formula; space group; theory; bulk modulus [GPa]
CuAuAgZn4; P2/m; PET-OMat-S (machine-learned potential); 85
CoPt2Cu; I4/mmm; PET-OMat-S (machine-learned potential); 189